DFT results

Compound & Symmetry & Case & Method & Remark & Result \\
\hline
trigonal AlGaN2 & P3m1 & P3m1 ordering, 38% unlike pairs & r2SCAN0 & - & calculated band gap E_g 5.17 eV \\
triclinic KRb3Li4Te4 & P-1 & - & PET-OMat-S+D3(BJ) (machine-learned potential) & - & enthalpy of formation -1.10 eV atom⁻¹ \\
trigonal B4P2AsSb & P3m1 & - & GFN1-xTB (tight binding) & without LO-TO splitting & top zone-centre optical mode 773 cm^-1 \\
tetragonal RuGa2 & P4/mmm & - & GGA-PBEsol & - & electronic DOS in a window of about ±0.2 eV centered on the Fermi energy 0.549 states/eV per atom; Fermi velocity averaged over the Fermi surface 4.845 10⁵ m/s; Hill-averaged shear modulus G_H 46.08 GPa; modulus of elasticity (Hill average) 123.5 GPa; second-order elastic constant C11 183.2 GPa; second-order elastic constant C12 62.15 GPa \\
rhombohedral Nb3Mo3PbGe & R3 & ε = +3% along [0001], all other strain components zero & r2SCAN+SOC & - & electronic DOS in a window of about ±0.2 eV centered on the Fermi energy 0.434 states/eV per atom \\
tetragonal Y2Cu4Sb5 & I4/mmm & - & GGA-PBEsol & - & second-order elastic constant C33 98.48 GPa; second-order elastic constant C44 21.01 GPa; ν_VRH 0.355; polycrystalline longitudinal elastic wave velocity v_l 3.948 km/s; transverse sound velocity v_t of the polycrystalline aggregate 1.874 km/s; elastic Debye temperature θ_D 228.3 K \\
cubic LuNi4Cu3O12 & Im-3 & - & r²SCAN & - & crystal density 7.285 g/cc; mean distance to the closest neighbouring atom 1.907 Å; lattice parameter along the a axis 7.122 Å; mean bond length between the Ni site and its 6 nearest neighbours 1.900 Å \\
tetragonal TiW2Mn & P4/nmm & (001) plane strained biaxially by -1.2% & GGA-PBEsol & - & reflectance (589 nm) 59.73 %; 589 nm refractive index 4.204; k at 589 nm 3.831; 193 nm refractive index 1.137; k at 193 nm 3.142 \\